gas-phase reaction e + CH$_{2}$Br → CH$_{2}$ + Br⁺ + 2e by PBE0-D3(BJ)//ωB97X-D3(BJ) (remark: not checked against measurements) -> thermochemical threshold energy at 0 K 15.21 eV
InP(001)-(2×2):H, reaction GaCl(g) → GaCl* (adsorption of a growth species), one H on each dimer, 1.39 nm² cell by RPBE//r²SCAN+rVV10 (remark: not checked against measurements) -> adsorption energy (negative if bound) -0.20 eV
the gas-phase ion-pair formation e⁻ + GaF2(NH2) → GaF2⁻ + NH2⁺ + e⁻ by r²SCAN-D4//ωB97X-D3(BJ) (remark: not checked against measurements) -> thermochemical threshold energy at 0 K 11.80 eV
a free-standing (100) film of 6 cation layers cut from polar orthorhombic (Pca21) Hf0.5Zr0.5O2, polar axis c, Hf and Zr in alternate planes, 1×2 cell, bare, doped with 2 Y for Hf and 1 O vacancy per 51 Å² cell, dopants in the second cation layer at the face with the lower vacuum level before doping by LDA on r²SCAN+rVV10 geometries (remark: the same calculation in r2SCAN+rVV10 missed its lab check; the doped film is only metastable; the doped film is only metastable with the dopants in the middle) -> segregation energy from the film's middle (negative if favorable) -0.095 eV per Y